transition-state theory on r2SCAN+rVV10 gives the reaction H2O(g) → OH* + H* (dissociative adsorption; OH goes to the In atom and H to the Sb atom) at two bonded surface atoms (bare In and bare Sb) on unpassivated clean InSb(110) surface (surface supercell of 1.80 nm²) (remark: this method missed its lab check on barriers) a common logarithm of the barrier-crossing frequency per free site, in s⁻¹, from the gas at 1 Torr and 300 °C of -4.1, a common logarithm of the barrier-crossing frequency per free site, in s⁻¹, from the gas at 1 Torr and 400 °C of -3.0, a common logarithm of the barrier-crossing frequency per free site, in s⁻¹, from the gas at 1 Torr and 500 °C of -2.2, a common logarithm of the rate constant in s⁻¹ for the adsorbed reactant to cross the barrier at 300 °C of -0.2, a common logarithm of the rate constant in s⁻¹ for the adsorbed reactant to cross the barrier at 400 °C of 1.7 and a common logarithm of the rate constant in s⁻¹ for the adsorbed reactant to cross the barrier at 500 °C of 3.2.
binary-encounter-Bethe (BEB) theory on G0W0 levels//ωB97X-D3(BJ) predicts that gaseous Ir(EtCp)(CO)2 (name: dicarbonyl(ethylcyclopentadienyl)iridium) (remark: not checked against measurements) has an electron-impact TICS at 50 eV of 28.4 Å², an electron-impact TICS at 70 eV of 30.2 Å², an electron-impact TICS at 100 eV of 29.6 Å², an electron-impact TICS at 200 eV of 23.8 Å², an electron-impact TICS at 500 eV of 14.2 Å² and an electron-impact TICS at 1000 eV of 8.63 Å².
LAK on r2SCAN geometries predicts that an In atom (bonded to 6 O; 3.72 Å from the defect) at interstitial H (charge -1; as H on metal; nearest metals In at 1.8 Å, In at 2.7 Å, Zn at 2.8 Å, Zn at 2.9 Å and Zn at 3.5 Å) in amorphous In-Ga-Zn-O (In:Ga:Zn = 2:1:1) (remark: such values missed their lab check, which had only other elements; a learned potential made the glass; usually not the lowest form at this charge) has a ¹¹⁵In NQCC (C_Q) of 109 MHz.
r2SCAN+rVV10 gives Hf₀.₅Zr₀.₅O₂ in the tetragonal P42/nmc phase with 12.5% yttrium and 6.25% molybdenum substitution on the cation sublattice (zero stress, one Hf₁₃Zr₁₃Y₄Mo₂O₆₄ special quasirandom structure (SQS)) (remark: this method missed its lab check; the tetragonal cell is distorted, and is tetragonal only on average) an energy difference from the polar Pca2_1 phase, E − E(Pca2_1) of -12.9 meV per formula unit.